Computed values

Q: What does r2SCAN+rVV10 give for a W interstitial defect in Al2SbAs (P-4m2) (alloy with ordered site occupancies)?
A: The Bader charge of the W atom in charge state +2 is 0.00 e, the Bader charge of the W atom in charge state +1 is -0.31 e and the Bader charge of the W atom in charge state 0 is -0.65 e.

Q: What does r2SCAN+rVV10 give for a W atom occupying an Al lattice site in Al4Sb3As (P-43m) (alloy with ordered site occupancies)?
A: The Bader charge of the W atom in charge state +1 is 0.70 e and the Bader charge of the W atom in charge state 0 is 0.62 e.